At the PET-OMAD-S (machine-learned potential) level, the (1 1 0) facet of HfZrMoZn in No. 216 (7.0 Å film) shows a surface energy of 1.95 J/m2. According to LDA, the (1 0 0) facet of CaNi2Ga2 in No. 139 (4.1 Å film) (remark: doubtful) has a density of states within about 0.2 eV of the Fermi level of 0.442 states/eV per atom. According to PBEsol, Al substituting for Sn in a sheet of WSnS4 (1 in 6) has a work function of 5.86 eV. At the r2SCAN level, the (10-10) facet of MgLaIr2Ge2 in No. 164 (3.7 Å film) shows a work function of 4.63 eV. At the LDA level, a thin film exposing the (100) face of Rh2Ge (about 11 Å thick) shows a density of states within about 0.2 eV of the Fermi level of 0.883 states/eV per atom. According to HSE06, a substitutional Pb impurity at the Pd site in PdAl2 in No. 225 (1 in 16) (remark: doubtful) has a density of states within about 0.4 eV of the Fermi level of 0.288 states/eV per atom. According to HSE06, the (10-10) surface of CsNiI3 in P63/mmc (13.7 Å film) (remark: not the ground state) has a magnetic moment of 0.40 μB/atom. At the r2SCAN+SOC level, a substitutional Ca impurity at the K site in CsKIn2Pb2 in No. 99 (1 in 4) (remark: doubtful) shows a substitution energy of -0.15 eV. According to PBEsol, a substitutional Zn impurity at the Cd site in MgCd2O3 in No. 36 (1 in 12) has a lattice constant a of 10.43 Å, a lattice constant b of 6.017 Å, a lattice constant c of 5.453 Å, a mean distance from the doped site to its 4 nearest neighbours of 2.000 Å and a change in volume per atom of -1.662 %. According to HISS, Ag3Zn3In in No. 176 has a density of states within about 0.4 eV of the Fermi level of 0.208 states/eV per atom. At the r2SCAN level, Bi substituting for Si in B20 NiSi in P213 (1 in 16) shows a substitution energy of 3.19 eV. According to r2SCAN, Ti3Fe5RuSiGe2 in No. 8 (remark: doubtful) has an electron effective mass of 2.30 m_e. At the MACE-MPA-0 (machine-learned potential) level, the (11-20) facet of ScPt4Al3 in No. 166 (10.7 Å film) shows a surface energy of 1.24 J/m2. At the r2SCAN level, the (11-20) facet of Ga3Al2P4Sb in No. 160 (5.9 Å film) shows an electron affinity of 4.89 eV. At the PET-MAD-S 1.6 (machine-learned potential) level, Y4GeBiTe2 in P2/m shows a bulk modulus of 53 GPa. At the HISS+SOC level, a thin film exposing the (010) face of TlCdSb (about 10 Å thick, with Na for the outermost Tl) shows an electron affinity of 3.45 eV. According to LDA, the (1 1 0) facet of Tl2Pd3Se4 in No. 69 (10.8 Å film) (remark: doubtful: it includes the strain energy of another functional's geometry) has a surface energy of 0.67 J/m2. At the r2SCAN+D3(BJ) level, 1T-zirconium ditelluride shows a density of states within about 0.4 eV of the Fermi level of 0.261 states/eV per atom. According to HSE06, Sc2ZrTi3Nb2C8 in No. 12 has a formation energy of -0.82 eV/atom. At the PET-OMAD-S (machine-learned potential) level, the (10-11) facet of Mo3N2 in No. 167 (6.2 Å film) shows a surface energy of 2.18 J/m2. At the r2SCAN+rVV10 level, a substitutional N impurity at the B site in Ta2Co6B in No. 225 (1 in 4) shows a substitution energy of 0.83 eV. According to LDA, a substitutional Ag impurity at the Ru site (site 11 of 11) in Ru11Rh3 in No. 156 (9.09% Ag) has a density of states within about 0.4 eV of the Fermi level of 0.940 states/eV per atom. According to r2SCAN, the (0 1 0) facet of Ca2NiC2 in No. 164 (4.4 Å film) has a surface energy of 0.63 J/m2. At the WC level, BaSrAl4S4Se4 in No. 21 (remark: doubtful) shows an electron effective mass of 0.30 m_e.